Q: What does r2SCAN give for Pt₂ZnGa₂ in P-3m1?
A: The average volume per atom is 16 Å3/atom.

Q: What does PET-OMat-S (machine-learned potential) give for Au₄Si in I-42m (uniaxially strained by -4.5% along [110])?
A: The average volume per atom is 18 Å3/atom.